ScInN2 (Pmmn), under 2 GPa by PBEsol (remark: without LO-TO splitting) -> highest optical phonon frequency at Γ 575 1/cm